Calculated properties

Compound	Space group	System	Method	Remark	Result
amorphous In-Zn mixed oxide with a molar In-to-Zn ratio of 1:2	-	In atom (bonded to 5 O; to 6 O without the defect; 2.52 Å from the defect) at interstitial H (charge +1; as a hydroxyl; nearest metals Zn at 2.5 Å, In at 2.5 Å, In at 2.7 Å, In at 2.7 Å and In at 2.8 Å)	LAK on r2SCAN geometries	such values missed their lab check, which had only other elements; a learned potential made the glass	¹¹⁵In nuclear quadrupole coupling constant (C_Q) 144 MHz
cubic diamond (C)	-	O–vacancy complex (OC–VC), charge -1, spin 3/2, about Cs symmetry, nucleus: C with 3 C at 1.49 to 1.50 Å, 4.23 Å from the atom with the most spin, mean of 3 alike	PBEsol on HSE06 geometries	the ground state is unsure	¹³C Fermi contact term a 76.8 MHz; ¹³C anisotropic hyperfine parameter b (A∥ = a + 2b) 17.1 MHz; net spin within the atom's Voronoi cell 0.487 electrons
a-In–Ga–Zn–O with cation ratio In:Ga:Zn = 3:1:2	-	O atom (bonded to 3 In and 1 Zn at 2.02 to 2.26 Å) (the highest in coupling of 3 such), quenched structure 4, no defects	HSE06 on r2SCAN geometries	such values missed their lab check; a learned potential made the glass	nuclear quadrupole coupling constant C_Q of ¹⁷O 3.99 MHz
am-SiO2 with a surface OH concentration of 4.1 per nm²	-	C atom (in C4H12N2Sn; bonded to 3 H and N; one of 4 alike) of the adsorbed product of the step O-H* + O-Sn(NMe2)3* → (O)2Sn(NMe2)2* + HNMe2 (earlier: Sn(NMe2)4 binds at O-H and loses NMe2 as HNMe2), coverage = 0.69/nm2	r2SCAN+rVV10	one small patch, and a learned potential made the glass; the surface is metastable, as it has a lower form; the product may have lower forms	minimum C–H bond length 1.09 Å; max. C-H bond distance 1.10 Å; length of the C–N bond 1.46 Å; height above the topmost non-hydrogen atom of the adsorbate-free surface 2.8 Å
β-Si3N4(0001) (NH2: 6.0 nm⁻², NH: 6.0 nm⁻²)	-	band of the rock of CH3 bonded to C (mixed with the C-C stretch of CH2 bonded to C and Si; skeletal bend at Si bonded to C, two Cl and N; the higher in wavenumber of 2 such; one mode per cell) at the reacting site after the step N-H* + Si(nPr)Cl3 → N-Si(nPr)Cl2* + HCl, lateral cell size 1.5 nm²	r2SCAN+rVV10	the product may have lower forms	participation of the named motion in the band 35 %
TaC	Fm-3m, cubic	aluminum atoms randomly occupying tantalum lattice sites, 24% of Ta sites, equivalent to 12.0 per 100 total lattice sites	LDA on PBEsol geometries	-	density of states at the Fermi level 0.25 states/(eV atom)
HfO2 (polar orthorhombic, No. 29) doped with Al and V on 3.12% and 3.12% of the cation sites respectively	-	0 GPa, Hf30AlVO64 quasirandom supercell, single configuration	r2SCAN+rVV10	not checked against measurements	a lattice parameter 5.246 Å; unit-cell parameter b 4.997 Å; unit-cell dimension along the c axis 5.032 Å
gas-phase dissociation Si(iBu)F3 → SiF3 + iBu	-	-	ωB97M-V//ωB97X-D3(BJ)	not checked against measurements	BDE at 0 K 4.30 eV
HfSi2	Cmcm, orthorhombic	jump of one matrix hafnium atom into an adjacent vacant hafnium site, hop length 3.58 Å, hop vector (0, -0.21, -0.5) in units of the lattice vectors a, b, c	RPBE + a wind-force scattering model	the same calculation in r2SCAN missed its lab check; another atom leaves its site on the way; its sign is often wrong in transition metals	electromigration wind-force coefficient K, Z*_wind × ρ, with j parallel to the jump vector (negative = force in the direction of electron flow) 23 μΩ cm
elementary step SiF2* → SiF* + F* on O-covered Mo(110) with 10.7 preadsorbed O atoms per nm²	-	simulation cell of 1.12 nm² in the surface plane	optB88-vdW//rev-vdW-DF2	the same calculation in rev-vdW-DF2 missed its lab check on clean surfaces' barriers; the layer has a lower arrangement that the search missed; the layer rearranges into a higher form than its reference, and a lower one may exist; any barrier to entering the layer is left out	transition-state level on the energy profile, with the gas-phase reactant as zero -0.86 eV
CFC(O)O/Ru(0001) adsorption system	-	-	rev-vdW-DF2	this method missed its lab check	formation energy relative to H2O(g), CH4(g), HF(g) and H2(g) 3.50 eV
gaseous Re(O)Me	-	name: methyloxorhenium	ωB97X-D3(BJ)	-	zero-point vibrational energy (ZPVE) 1.016 eV; lowest harmonic vibrational frequency 106 1/cm; largest harmonic wavenumber 3167 1/cm
Ba2PdP3	P21/c	r2SCAN structure, axes a < b < c	PBEsol	without dispersion, so weakly bound layers or chains may lie too far apart	average carrier speed at the Fermi level 3.03 ×10⁵ m/s
amorphous In-Ga-Zn oxide (In:Ga:Zn = 2:3:1)	-	O vacancy holding one H (charge 0; as H on metal; the missing O was bonded to 2 Ga and 1 Zn; nearest metals Zn at 2.1 Å, In at 2.1 Å, In at 2.5 Å, Ga at 3.2 Å and Ga at 3.6 Å)	LAK on r2SCAN geometries	not checked against measurements; a learned potential made the glass; this form is never the stable one in HSE06	rms EPR linewidth ΔB_rms (whole pattern, In, Ga and H hyperfine structure) 601.8 mT; residual In, Ga and H hyperfine-induced ESR width without the dominant nucleus (SD of the full spectrum about its centre) 11.9 mT; participation ratio (PR) of the spin density as a fraction of a roughly 170-atom cell 0.029
formation of the PH3⁺/BCl2⁻ ion pair in electron collisions with free BCl2(PH3) molecules	-	-	r2SCAN-D4//ωB97X-D3(BJ)	not checked against measurements	thermochemical threshold Eth(0 K) 9.52 eV
gaseous Fe(guan)3	-	guan: N,N'-diisopropyl-2-dimethylamidoguanidinato	r2SCAN-D4//PBE0-D3(BJ)	a ground state's spin is unsure	energy of the doublet relative to the sextet 35.2 kJ/mol; energy of the quartet relative to the sextet 56.9 kJ/mol
gaseous GaMe(NCO)⁻	-	anion of: (isocyanato)(methyl)gallium	ωB97M-V//ωB97X-D3(BJ)	-	lowest-energy spin multiplicity 1
an interstitial O2 molecule in amorphous Ga2O3	-	at a site beside a void where it rests at charge 0 as a triplet O2 molecule, with O bonded to no metal, and O bonded to no metal	r2SCAN	a learned potential made the glass; not checked against measurements, and a related check on crystals missed; one site in one model	effective electron correlation energy (U) 0.34 eV
a Ga vacancy near the interface of pseudomorphic Al0.5Ga0.5N on GaN(0001)	-	6.0 Å into the Al0.5Ga0.5N from interface 2, the N face, (000-1), of GaN against Al0.5Ga0.5N, at a site bonded to 4 N	HSE06	one site in one model	integrated spin density in charge state -2 1 μB; nearest N–N spacing across the vacancy for q = -2 3.54 Å; maximum on-site spin moment from Hirshfeld partitioning, on N, charge state -2 0.73 μB
amorphous In-Ga mixed oxide with a molar In-to-Ga ratio of 1:2	-	O atom (bonded to 2 In and 1 Ga at 1.81 to 2.20 Å), quenched structure 1, no defects	r2SCAN with semicore states	such values missed their lab check; a learned potential made the glass	nuclear quadrupole coupling constant C_Q of ¹⁷O 6.50 MHz
diamond cubic Si	-	substitutional Ir impurity (IrSi), zero net charge, N↑ − N↓ = 1	r2SCAN	rough, as its electronic state depends on the k-points	smallest eigenvalue of the on-site force-constant matrix of Ir 17.4 eV/Å²; on-site IFC of Ir (intermediate axis) 17.4 eV/Å²; on-site spring constant k_max of iridium in the direction of greatest stiffness 19.9 eV/Å²
gas-phase electron-impact dissociative ionization e + CrF2 → CrF⁺ + F + 2e	-	-	CCSD(T)//ωB97X-D3(BJ)	not checked against measurements	thermochemical threshold Eth(0 K) 13.28 eV
one Ru atom adsorbed on 2% biaxially tensile-strained free-standing pristine monolayer 1H-WSe2	-	at its adsorption site	r2SCAN+rVV10	-	q_Bader(Ru) 0.20 e; Hirshfeld spin population of Ru, N↑ − N↓ 1.49 μB; spin moment of the whole cell (N↑ − N↓) 2 μB; distance of closest approach between Ru and Se atoms 2.38 Å; distance of closest approach between Ru and W atoms 2.71 Å
Cu	Fm-3m	Cr on Cu's site	PBEsol	-	Cr defect site moment along the supercell's total magnetic moment 2.98 μB